crystal  symmetry  method  remark  result
trigonal CaZn2P2  P-3m1  r2SCAN+rVV10  -  magnetic moment 0.00 μB/atom
fourfold-coordinated F next to Ti in Y2O3 at Δμ(O) = −4.5 eV  -  HSE06  Fermi level 2 eV below the conduction edge  formation energy -1.71 eV
anti-CdCl2-type Cs2O  R-3m  r2SCAN  -  electronic permittivity by r2SCAN 4.10
La/BeSe stack on (110) silicon (BeSe thickness: 1 atomic layers)  -  Ours   (PBE)  -  electron barrier 1.11 eV; work of separation 4.84 J/m²; pinning slope S 0.25